Calculated properties

CaPtSi$_2$Zn in I$\bar{4}$m2 | r2SCAN | plasma frequency ω$_p$ 5.11 eV | Fermi-surface rms average of v$_F$ 7.94 ×10⁵ m/s | product of electrical resistivity ρ and carrier mean free path λ 15.4 ×10⁻¹⁶ Ω m² | ω$_p$,min 5.06 eV | largest intraband plasma frequency 5.21 eV | electrical resistivity times electron mean free path (ρ·λ) for transport along the best axis 14.2 ×10⁻¹⁶ Ω m²
Cu$_5$Mg in R32 | r2SCAN | plasma frequency ω$_p$ 7.39 eV | Fermi-surface rms average of v$_F$ 9.39 ×10⁵ m/s | product of electrical resistivity ρ and carrier mean free path λ 8.90 ×10⁻¹⁶ Ω m² | ω$_p$,min 7.13 eV | largest intraband plasma frequency 7.88 eV | electrical resistivity times electron mean free path (ρ·λ) for transport along the best axis 8.19 ×10⁻¹⁶ Ω m²
AsNb$_{12}$Sn$_3$ in Pmmm | r2SCAN | plasma frequency ω$_p$ 2.75 eV | Fermi-surface rms average of v$_F$ 2.10 ×10⁵ m/s | product of electrical resistivity ρ and carrier mean free path λ 15.6 ×10⁻¹⁶ Ω m² | ω$_p$,min 2.70 eV | largest intraband plasma frequency 2.82 eV | electrical resistivity times electron mean free path (ρ·λ) for transport along the best axis 15.3 ×10⁻¹⁶ Ω m²
AgIn$_3$Sr in I4mm | r2SCAN | plasma frequency ω$_p$ 5.66 eV | Fermi-surface rms average of v$_F$ 9.28 ×10⁵ m/s | product of electrical resistivity ρ and carrier mean free path λ 14.6 ×10⁻¹⁶ Ω m² | ω$_p$,min 5.15 eV | largest intraband plasma frequency 5.89 eV | electrical resistivity times electron mean free path (ρ·λ) for transport along the best axis 13.7 ×10⁻¹⁶ Ω m²
B$_2$Rh$_9$Sn$_3$Y$_3$ in P$\bar{6}$2m | r2SCAN | plasma frequency ω$_p$ 3.12 eV | Fermi-surface rms average of v$_F$ 4.44 ×10⁵ m/s | product of electrical resistivity ρ and carrier mean free path λ 23.5 ×10⁻¹⁶ Ω m² | ω$_p$,min 2.32 eV | largest intraband plasma frequency 4.29 eV | electrical resistivity times electron mean free path (ρ·λ) for transport along the best axis 12.3 ×10⁻¹⁶ Ω m²
Ba$_2$Pd$_6$PtSb in C2/m | r2SCAN | plasma frequency ω$_p$ 2.67 eV | Fermi-surface rms average of v$_F$ 3.95 ×10⁵ m/s | product of electrical resistivity ρ and carrier mean free path λ 28.8 ×10⁻¹⁶ Ω m² | ω$_p$,min 2.46 eV | largest intraband plasma frequency 2.83 eV | electrical resistivity times electron mean free path (ρ·λ) for transport along the best axis 25.7 ×10⁻¹⁶ Ω m²
Zr4FeCoAs2 in Pm | r2SCAN | plasma frequency ω$_p$ 2.34 eV | Fermi-surface rms average of v$_F$ 2.69 ×10⁵ m/s | product of electrical resistivity ρ and carrier mean free path λ 26.1 ×10⁻¹⁶ Ω m² | ω$_p$,min 1.53 eV | largest intraband plasma frequency 3.10 eV | electrical resistivity times electron mean free path (ρ·λ) for transport along the best axis 16.1 ×10⁻¹⁶ Ω m²
Ca5AgAu2 in I4/mcm | r2SCAN | plasma frequency ω$_p$ 2.95 eV | Fermi-surface rms average of v$_F$ 4.06 ×10⁵ m/s | product of electrical resistivity ρ and carrier mean free path λ 24.3 ×10⁻¹⁶ Ω m² | ω$_p$,min 2.81 eV | largest intraband plasma frequency 3.01 eV | electrical resistivity times electron mean free path (ρ·λ) for transport along the best axis 23.5 ×10⁻¹⁶ Ω m²